Computed values

1. (100) α-CN2Sr surface, N termination above C, from the bulk band edges: r2SCAN ionization potential 5.0 eV
2. (40-1) Cu2O5W surface (space group #12), O (out of 5 O) termination above CuW0.5 (out of Cu4W2), 1.5 O (out of 5 O), 3.5 O (out of 5 O), Cu3W1.5 (out of Cu4W2), 4 O (out of 5 O) and 5 O: r2SCAN moment within spheres of topmost atoms (Cu) 0.56 μB